Simulation summary

r2SCAN+rVV10 predicts that orthorhombic Hf3ZrTi2Au3Cu3 in Cmm2 has a formation energy of -0.34 eV/atom.

AM05 predicts that orthorhombic V2Ru2Co3Pt in Fmmm (remark: doubtful: it includes the strain energy of another functional's geometry) has a formation energy of -0.21 eV/atom.

HSE06 predicts that hexagonal ZrGe in P6_3/mmc (remark: doubtful: it includes the strain energy of another functional's geometry) has a formation energy of -0.86 eV/atom.

HSE06 predicts that TaAgCu2 in Fm-3m (remark: doubtful: it includes the strain energy of another functional's geometry) has a formation energy of 0.28 eV/atom.

HSE06 predicts that rhombohedral Zn5STe4 in R3m has a formation energy of -0.64 eV/atom.

N12 predicts that rhombohedral CsYSe2 in R3m has a formation energy of -1.57 eV/atom.

HSE06 predicts that RbKPtC2 in P3m1 has a formation energy of -0.14 eV/atom.

HSE06 predicts that orthorhombic Ba4Pd2CuAuP4 in Imm2 has a formation energy of -1.01 eV/atom.

PET-MAD-S 1.6 (machine-learned potential) predicts that SiC2As4 in Pn-3m has a formation energy of 1.64 eV/atom.

RPA@r2SCAN gives SrP2O6 in C2/m a formation energy of -2.30 eV/atom. As measured, SrP2O6 (phase not stated) has a formation enthalpy of -587.5 kcal/mol, or -2.831 eV/atom (derived from vapour pressure data, Knudsen effusion).

MS-PBEl gives Mg2HfTaN4 in P2/m (remark: doubtful: it includes the strain energy of another functional's geometry) a formation energy of -1.19 eV/atom.

PET-OMAD-S (machine-learned potential) predicts that HfTaV2Ge2 in P4mm has a formation energy of -0.56 eV/atom.

HSE06 predicts that monoclinic CaGa3Ge in Cm (remark: doubtful: it includes the strain energy of another functional's geometry) has a formation energy of -0.29 eV/atom.

GGA-PBEsol gives PbPtS2Se2 in Imm2 a formation energy of -0.23 eV/atom.

TM predicts that cubic Sc6Al2O in Fm-3m (remark: doubtful: it includes the strain energy of another functional's geometry) has a formation energy of -0.92 eV/atom.

r²SCAN predicts that tetragonal Na2Li2SSe in P4mm has a formation energy of -1.39 eV/atom.

GAM predicts that rhombohedral CaCu3 in R-3m (remark: doubtful: it relaxed to a cell whose proportions differ from the given one's by over 8%) has a formation energy of 0.15 eV/atom.

RPA@r2SCAN predicts that trigonal BaInGeH in P3m1 has a formation energy of -0.51 eV/atom.

BEEF-vdW predicts that tetragonal VCrNi8 in P4/m has a formation energy of -0.08 eV/atom.

GGA-PBEsol gives triclinic ZrW3O8 in P1 a formation energy of -2.11 eV/atom.

HSE06 gives orthorhombic PtAg5 in Cmmm a formation energy of -0.02 eV/atom.

LDA predicts that tetragonal RbMg4SbBi2 in P4/mmm has a formation energy of -0.42 eV/atom.

GGA-PBEsol predicts that PTeSe in C2/m has a formation energy of 0.06 eV/atom.

LDA predicts that monoclinic Na2YSbTe4 in P2/m (remark: doubtful: it includes the strain energy of another functional's geometry) has a formation energy of -0.86 eV/atom.